First-principles data

α-cristobalite SiO<sub>2</sub>(101) with 4.9 × 10¹⁴ NH<sub>2</sub> cm⁻², etch step (*O)3Si(NH2) + H2O(g) → (*O)2Si(NH2)(OH) + *OH (H2O breaking the Si-O back bond), 1.63 nm² surface cell by transition-state theory on r2SCAN+rVV10 (remark: this method missed its lab check on barriers; the surface is metastable, as it has a lower form) → log10 of the rate of crossing the barrier in s⁻¹ (from the gas at 1 Torr, per free site, 25 °C) -16.5, log10 of the rate of crossing the barrier in s⁻¹ (from the gas at 1 Torr, per free site, 250 °C) -8.7, log10 of the rate of crossing the barrier in s⁻¹ (from the gas at 1 Torr, per free site, 600 °C) -4.4, log10 of the rate constant of crossing the barrier in s⁻¹ (from the adsorbed state, 25 °C) -14.9, log10 of the rate constant of crossing the barrier in s⁻¹ (from the adsorbed state, 250 °C) -3.6, log10 of the rate constant of crossing the barrier in s⁻¹ (from the adsorbed state, 600 °C) 2.4
Ge(001) surface with a 2×1 surface unit cell and H termination, reaction Ga(CH3)3(g) + H* → Ga(CH3)2* + CH4(g) (exchange with a surface group; the two bonds swap partners) at a surface Ge atom, 2.56 nm² surface cell by transition-state theory on r2SCAN+rVV10 (remark: not checked against measurements) → log10 of the rate of crossing the barrier in s⁻¹ (from the gas at 1 Torr, per free site, 300 °C) -3.2, log10 of the rate of crossing the barrier in s⁻¹ (from the gas at 1 Torr, per free site, 400 °C) -2.5, log10 of the rate of crossing the barrier in s⁻¹ (from the gas at 1 Torr, per free site, 500 °C) -2.1, log10 of the rate constant of crossing the barrier in s⁻¹ (from the adsorbed state, 300 °C) 4.4, log10 of the rate constant of crossing the barrier in s⁻¹ (from the adsorbed state, 400 °C) 5.5, log10 of the rate constant of crossing the barrier in s⁻¹ (from the adsorbed state, 500 °C) 6.3